r2SCAN+rVV10 run on tetragonal (P42/nmc) ZrO2 with Ce on 6.25% of the cation sites, clamped to the polar phase's (111) plane at +1% biaxial strain, in its own lowest orientation, one quasi-random Zr30Ce2O64 cell finished: average Born effective charge of Ce = 5.42 e, average Born effective charge of Zr = 5.46 e, average Born effective charge of O = -2.73 e
r2SCAN+rVV10 run on ZrO2:Ce (Pca2₁, Ce on 12.5% of cation sites), film orientation (111), 0% biaxial strain, Zr28Ce4O64 simulation cell, one quasi-random structure finished: average Born effective charge of Ce = 5.56 e, average Born effective charge of Zr = 5.44 e, average Born effective charge of O = -2.73 e